Simulation summary

With r2SCAN, we obtain for an N vacancy near the interface of Si3N4 on Si(001) (0.3 Å into the amorphous Si3N4 from interface 1) (remark: one site in one model; shallow levels aren't counted; the carrier is trapped on other atoms nearby; the defect moves or rebonds away from this site) a stable charge with the Fermi level at the VBM of Si of 0.00 e and a stable charge with the Fermi level at the CBM of Si of -1 e.
Calculations on the gas-phase ligand-exchange reaction TaH3Br2 + BH3 → TaH4Br + BH2Br with collision-limit rate theory on PBE0-D3(BJ)//ωB97X-D3(BJ) (remark: not checked against measurements; no saddle was found, and the real rate may be far lower; the pair may be trapped as a complex) yield a log10 of an upper bound on the rate constant in cm³ molecule⁻¹ s⁻¹ (100 °C, high-pressure limit) of -24.7, a log10 of an upper bound on the rate constant in cm³ molecule⁻¹ s⁻¹ (200 °C, high-pressure limit) of -21.2, a log10 of an upper bound on the rate constant in cm³ molecule⁻¹ s⁻¹ (300 °C, high-pressure limit) of -18.9 and a log10 of an upper bound on the rate constant in cm³ molecule⁻¹ s⁻¹ (400 °C, high-pressure limit) of -17.3.